the aqueous cleavage of the Si-Ge bond of SiH2(GeH3)-GeH3 (a cluster model of SiGe) by HF2⁻ (2 further explicit waters, etchant at 1 mol/L, associative path) was studied in B3LYP-D4/C-PCM (remark: this method missed its lab check; ωB97M-V's barriers for Ge and SiGe are far above those from measured etch rates), where its ΔG at 25 °C from the lower to the upper of the two points defining the ωB97M-V barrier equals 102.9 kJ/mol.
Within B3LYP-D4/C-PCM, the aqueous cleavage of the Si-C bond of Si(OH)F2-CH3 (a cluster model of a low-k organosilicate) by two HF (3 further explicit waters, etchant at 1 mol/L, its parts already together, associative path) (remark: this method missed its lab check; B3LYP-D4 and ωB97M-V disagree, so the saddle may be misplaced) is found to have a ΔG at 25 °C from the lower to the upper of the two points defining the ωB97M-V barrier of 173.8 kJ/mol.